Calculated properties

orthorhombic ordered In0.5Al0.5P0.75As0.25 (space group Cmm2, orthorhombic) by PBE+D3(BJ)-ATM => Debye temperature from elastic constants 350.2 K
w-AlN, C substitutional on N, -0.5% equibiaxial strain parallel to (0001), C doping level 25% by vdW-DF-cx (remark: doubtful) => total spin moment per cell 0.210 μ_B, max. atomic spin moment m_s 0.174 μ_B
CaCuO2 (space group P4/mmm), In substituting for Cu, 1 in 8 by PET-OMAD-S (machine-learned potential) => substitution energy E_sub -0.34 eV
orthorhombic RuTeSe (space group Pmn21, orthorhombic), (010) facet, 18.5 Å thick film by PET-MAD-S 1.6 (machine-learned potential) => surface energy per unit area 0.97 J/m²
rhombohedral ordered Na0.5Li0.5Cl (space group R-3m, rhombohedral), (11-20) facet, 5.6 Å thick film by r²SCAN => E_vac − E_CBM 1.36 eV
alpha-quartz GeO2 (space group P3221), (0001) surface, 7.6 Å film by PBE+D3(BJ) => ionization potential 8.20 eV
ThCr2Si2-type BaRu2As2 (space group I4/mmm, tetragonal), Ge substitutional on As, 1-in-10 replacement by r²SCAN => mean density of states in a window of roughly ±0.4 eV centred on E_F 0.386 states/eV per atom
trigonal ordered Sn0.5Si4.5C (space group P3, trigonal) by GFN1-xTB (tight binding) => Debye temperature from elastic constants 530.9 K